formula; space group; functional; shear modulus [GPa]; Young's modulus [GPa]
Ir6ReSc; Fm-3m, no. 225; r²SCAN; 206; 511
PdNb2Se6; P2_1/c, no. 14; r²SCAN+rVV10; 12; 33
Pd5ScSi; P4/mmm, no. 123; r²SCAN; 70; 184
Sr2NBr (strontium nitride bromide); R-3m, no. 166; r²SCAN; 31; 77
K2AuAs; Cmcm; r²SCAN; 11; 28
CaY2HfTe6; C2/m; r²SCAN+rVV10; 19; 47
Pd5Ni; P4/nmm, no. 129; r²SCAN; 61; 164
K2WO4 (potassium tungstate); C2/m, no. 12; r²SCAN; 10; 27
In3ZnPd3Rh; R-3m, no. 166; r²SCAN; 33; 92
NbHf4C4N; C2/m, no. 12; r²SCAN; 205; 490
Sb22Te3; R3, no. 146; r²SCAN+D4; 25; 60
HgMg38S39; P4, no. 75; r²SCAN; 50; 123
Fe5Pt4Au; P4/mmm; r²SCAN; 81; 214
MoCr2O6; Pbcn, no. 60; r²SCAN+U; 116; 296
MoGeSi; P4/nmm, no. 129; r²SCAN; 171; 396
NbCsTeO6; Imma, no. 74; r²SCAN; 93; 224